* TiTa6Nb5 (space group Immm): DFT (r2SCAN) (remark: metallic, and in good metals electrons carry most of the heat) B/G 3.66, compressional wave velocity 4.50 km s⁻¹, shear-wave speed cs 2.01 km s⁻¹, average speed of sound 2.27 km s⁻¹, Debye characteristic temperature 258 K, minimum lattice thermal conductivity κ_min 0.69 W/(m K)
* TlAuH2Cl8 (space group P-1): r²SCAN+rVV10 B/G 2.08, compressional wave velocity 2.12 km s⁻¹, shear-wave speed cs 1.15 km s⁻¹, average speed of sound 1.28 km s⁻¹, Debye characteristic temperature 131 K, minimum lattice thermal conductivity κ_min 0.29 W/(m K)
* Ti4ZnAl5 (space group P4/m): DFT (r2SCAN) (remark: metallic, and in good metals electrons carry most of the heat) B/G 1.39, compressional wave velocity 7.49 km s⁻¹, shear-wave speed cs 4.54 km s⁻¹, average speed of sound 5.01 km s⁻¹, Debye characteristic temperature 595 K, minimum lattice thermal conductivity κ_min 1.5 W/(m K)
* Hf3Cu4Si6 (space group I4/mmm): DFT (r2SCAN) (remark: metallic, and in good metals electrons carry most of the heat) B/G 1.57, compressional wave velocity 5.70 km s⁻¹, shear-wave speed cs 3.35 km s⁻¹, average speed of sound 3.71 km s⁻¹, Debye characteristic temperature 452 K, minimum lattice thermal conductivity κ_min 1.2 W/(m K)
* Ti2NiPtGa2 (space group P-6m2): DFT (r2SCAN) (remark: metallic, and in good metals electrons carry most of the heat) B/G 2.51, compressional wave velocity 5.17 km s⁻¹, shear-wave speed cs 2.64 km s⁻¹, average speed of sound 2.95 km s⁻¹, Debye characteristic temperature 360 K, minimum lattice thermal conductivity κ_min 0.97 W/(m K)
* OsPS (space group P21/c): DFT (r2SCAN) B/G 1.42, compressional wave velocity 6.58 km s⁻¹, shear-wave speed cs 3.97 km s⁻¹, average speed of sound 4.39 km s⁻¹, Debye characteristic temperature 528 K, minimum lattice thermal conductivity κ_min 1.3 W/(m K)
* α-Ni2P2O7 (space group P21/c): r²SCAN+U B/G 2.06, compressional wave velocity 7.44 km s⁻¹, shear-wave speed cs 4.04 km s⁻¹, average speed of sound 4.51 km s⁻¹, Debye characteristic temperature 608 K, minimum lattice thermal conductivity κ_min 1.8 W/(m K)
* BaEr2Si3O10 (space group P21/m): DFT (r2SCAN) B/G 2.29, compressional wave velocity 5.49 km s⁻¹, shear-wave speed cs 2.88 km s⁻¹, average speed of sound 3.23 km s⁻¹, Debye characteristic temperature 405 K, minimum lattice thermal conductivity κ_min 1.1 W/(m K)
* C5H18N2O21Se6V3 (space group P1): r²SCAN+U+rVV10 B/G 2.08, compressional wave velocity 4.17 km s⁻¹, shear-wave speed cs 2.26 km s⁻¹, average speed of sound 2.52 km s⁻¹, Debye characteristic temperature 341 K, minimum lattice thermal conductivity κ_min 1.0 W/(m K)
* LaIrIn2Te (space group P4/mmm): r²SCAN+rVV10 (remark: metallic, and in good metals electrons carry most of the heat) B/G 2.13, compressional wave velocity 3.91 km s⁻¹, shear-wave speed cs 2.10 km s⁻¹, average speed of sound 2.35 km s⁻¹, Debye characteristic temperature 228 K, minimum lattice thermal conductivity κ_min 0.48 W/(m K)
* SrPd4CuIn2 (space group R-3m): DFT (r2SCAN) (remark: metallic, and in good metals electrons carry most of the heat) B/G 5.52, compressional wave velocity 3.33 km s⁻¹, shear-wave speed cs 1.27 km s⁻¹, average speed of sound 1.44 km s⁻¹, Debye characteristic temperature 160 K, minimum lattice thermal conductivity κ_min 0.45 W/(m K)
* RhPd7 (space group Fm-3m): DFT (r2SCAN) (remark: metallic, and in good metals electrons carry most of the heat) B/G 2.89, compressional wave velocity 4.79 km s⁻¹, shear-wave speed cs 2.33 km s⁻¹, average speed of sound 2.62 km s⁻¹, Debye characteristic temperature 317 K, minimum lattice thermal conductivity κ_min 0.87 W/(m K)
* ZrAuInGa (space group Pmmm): DFT (r2SCAN) (remark: metallic, and in good metals electrons carry most of the heat) B/G 2.29, compressional wave velocity 4.22 km s⁻¹, shear-wave speed cs 2.22 km s⁻¹, average speed of sound 2.48 km s⁻¹, Debye characteristic temperature 277 K, minimum lattice thermal conductivity κ_min 0.67 W/(m K)
* La5Au4In (space group P4/mmm): DFT (r2SCAN) (remark: metallic, and in good metals electrons carry most of the heat) B/G 3.25, compressional wave velocity 3.13 km s⁻¹, shear-wave speed cs 1.46 km s⁻¹, average speed of sound 1.65 km s⁻¹, Debye characteristic temperature 162 K, minimum lattice thermal conductivity κ_min 0.37 W/(m K)
* Sc3MgN (space group Pm-3m): DFT (r2SCAN) (remark: metallic, and in good metals electrons carry most of the heat) B/G 1.53, compressional wave velocity 7.59 km s⁻¹, shear-wave speed cs 4.49 km s⁻¹, average speed of sound 4.98 km s⁻¹, Debye characteristic temperature 561 K, minimum lattice thermal conductivity κ_min 1.3 W/(m K)
* Y2Pt3ZnSi4 (space group P-4m2): DFT (r2SCAN) (remark: metallic, and in good metals electrons carry most of the heat) B/G 2.75, compressional wave velocity 4.96 km s⁻¹, shear-wave speed cs 2.46 km s⁻¹, average speed of sound 2.76 km s⁻¹, Debye characteristic temperature 319 K, minimum lattice thermal conductivity κ_min 0.83 W/(m K)
* CsRe(H3PO4)(HPO4)2 (space group P-1): DFT (r2SCAN) B/G 2.07, compressional wave velocity 3.18 km s⁻¹, shear-wave speed cs 1.72 km s⁻¹, average speed of sound 1.92 km s⁻¹, Debye characteristic temperature 245 K, minimum lattice thermal conductivity κ_min 0.68 W/(m K)
* Ba8AuGa2 (space group C2/m): DFT (r2SCAN) (remark: metallic, and in good metals electrons carry most of the heat) B/G 1.87, compressional wave velocity 2.27 km s⁻¹, shear-wave speed cs 1.27 km s⁻¹, average speed of sound 1.41 km s⁻¹, Debye characteristic temperature 120 K, minimum lattice thermal conductivity κ_min 0.22 W/(m K)
* ordered YTe0.2Se0.8 (space group C2/m): r²SCAN+rVV10 (remark: metallic, and in good metals electrons carry most of the heat) B/G 2.32, compressional wave velocity 4.64 km s⁻¹, shear-wave speed cs 2.43 km s⁻¹, average speed of sound 2.71 km s⁻¹, Debye characteristic temperature 278 K, minimum lattice thermal conductivity κ_min 0.62 W/(m K)
* PtTe (space group P42/mmc): r²SCAN+rVV10 B/G 6.56, compressional wave velocity 3.41 km s⁻¹, shear-wave speed cs 1.21 km s⁻¹, average speed of sound 1.38 km s⁻¹, Debye characteristic temperature 138 K, minimum lattice thermal conductivity κ_min 0.37 W/(m K)
* BaCaCuF7 (space group P21/c): DFT (r2SCAN) B/G 2.43, compressional wave velocity 4.55 km s⁻¹, shear-wave speed cs 2.35 km s⁻¹, average speed of sound 2.63 km s⁻¹, Debye characteristic temperature 325 K, minimum lattice thermal conductivity κ_min 0.89 W/(m K)
* CaIrPdGa2 (space group P4/nmm): DFT (r2SCAN) (remark: metallic, and in good metals electrons carry most of the heat) B/G 4.14, compressional wave velocity 4.19 km s⁻¹, shear-wave speed cs 1.79 km s⁻¹, average speed of sound 2.02 km s⁻¹, Debye characteristic temperature 228 K, minimum lattice thermal conductivity κ_min 0.62 W/(m K)
* CaYRh2As2 (space group P-3m1): DFT (r2SCAN) (remark: metallic, and in good metals electrons carry most of the heat) B/G 3.25, compressional wave velocity 4.60 km s⁻¹, shear-wave speed cs 2.15 km s⁻¹, average speed of sound 2.42 km s⁻¹, Debye characteristic temperature 263 K, minimum lattice thermal conductivity κ_min 0.66 W/(m K)
* La4Ir2Se (space group R-3m): r²SCAN+rVV10 (remark: metallic, and in good metals electrons carry most of the heat) B/G 2.03, compressional wave velocity 3.03 km s⁻¹, shear-wave speed cs 1.65 km s⁻¹, average speed of sound 1.85 km s⁻¹, Debye characteristic temperature 177 K, minimum lattice thermal conductivity κ_min 0.37 W/(m K)